Calculated properties

r2SCAN predicts that tetragonal Fe4Co3 intermetallic [No. 139] has a V/N of 11.5 Å³/atom.

r2SCAN+rVV10 predicts that monoclinic Hg3(SO4)2(OH)2·H2O [No. 15] has a hole effective mass mh* at 4° from [100] of 2.9 m0, a hole effective mass along [010] of 6.1 m0 and a hole effective mass at 4° from the normal to the ab plane of 6.8 m0.

r2SCAN predicts that orthorhombic Ca2Pd4Sb3 (calcium palladium antimonide) [No. 64] has an imaginary part of the dielectric constant due to interband transitions at 0.5 eV of 69, an imaginary part of the dielectric constant due to interband transitions at 0.75 eV of 57, an imaginary part of the dielectric constant due to interband transitions at 1 eV of 41, an imaginary part of the dielectric constant due to interband transitions at 1.25 eV of 23, an imaginary part of the dielectric constant due to interband transitions at 1.5 eV of 16 and an imaginary part of the dielectric constant due to interband transitions at 2 eV of 11.

HSE06 gives trigonal K3UGe2O8 [No. 164] a theoretical Eg (direct) of 3.85 eV.

r2SCAN gives rhombohedral Ag4Ga3 intermetallic [No. 148] a principal EFG component Vzz at the Ga site of 5.91 ×10²¹ V/m², an EFG asymmetry parameter η at the Ga site of 0.36, a Ga quadrupolar coupling constant CQ (absolute value) of 24.4 MHz and a highest pure quadrupole resonance frequency of gallium of 12.5 MHz.

r2SCAN+rVV10 predicts that rhombohedral Pd3RhSe8 (palladium rhodium selenide) [No. 166] has a V/N of 21.5 Å³/atom.

r2SCAN predicts that ZrTi2 [Cmcm] (remark: metallic, and in good metals electrons carry most of the heat) has a bulk modulus divided by modulus of rigidity of 2.43, a longitudinal wave velocity of 5.13 km s⁻¹, a S-wave velocity VS of 2.64 km s⁻¹, an average elastic wave velocity vm of 2.96 km s⁻¹, a θD of 328 K and an amorphous limit of the lattice thermal conductivity of 0.80 W/(m·K).

r2SCAN+U predicts that triclinic Ag2CrF6 (silver chromium fluoride) [No. 2] has a magnetic moment of 0.22 μB/atom.

r2SCAN predicts that orthorhombic Ca3La3Si4 (calcium lanthanum silicide) [No. 38] has an elastic stiffness constant C44 of 33.6 GPa, an elastic stiffness constant C55 of 40.5 GPa and an elastic stiffness constant C66 of 48.2 GPa.

r2SCAN predicts that orthorhombic La3Pd4Al4 intermetallic [No. 71] has a shear modulus G of 28.7 GPa, a tensile modulus of 78.1 GPa, a Poisson ratio (ν) of 0.36, a mass density of 6.94 g/cc, a bulk modulus of elasticity of 92.1 GPa and a universal anisotropy factor AU of 2.0.

r2SCAN gives tetragonal AgZn4Ga4 intermetallic [No. 139] a DOS at EF of 0.29 per eV per atom.

r2SCAN gives cubic Sc2OsRh intermetallic [No. 225] an occupation n_3d per Sc atom of 1.8, a Sc 3d-band center vs. EF (occupied states) of -2.09 eV, an occupation n_5d per Os atom of 7.3, an Os 5d-band center vs. EF (occupied states) of -1.75 eV, an occupation n_4d per Rh atom of 8.4 and a Rh 4d-band center vs. EF (occupied states) of -2.48 eV.

r2SCAN+U gives CoMn4O8 [R-3m] an onset of opposite-spin states below the top of the valence band of 0.33 eV and an opposite-spin conduction band edge above the CBM of 0.51 eV.

r2SCAN predicts that monoclinic Hf5ZrN5 (hafnium zirconium nitride) [No. 12] has an imaginary part of the dielectric constant due to interband transitions at 3 eV of 8.1 and an imaginary part of the dielectric constant due to interband transitions at 5 eV of 4.5.

r2SCAN+U gives monoclinic La2NiPtO6 (lanthanum nickel platinum oxide) [No. 14] a pressure coefficient of the band gap dE_g/dP of 16.5 meV/GPa, a theoretical dE_g/d ln V of -2.76 eV, a theoretical hydrostatic deformation potential of the lowest direct gap (dE/d ln V) of -3.63 eV, a volume scaling exponent of the magnetic moment of 0.09 and a bulk modulus of elasticity of 167 GPa.

r2SCAN predicts that cubic CeTh3O8 (cerium thorium oxide) [No. 221] has a r²SCAN bandgap excluding SOC of 2.13 eV.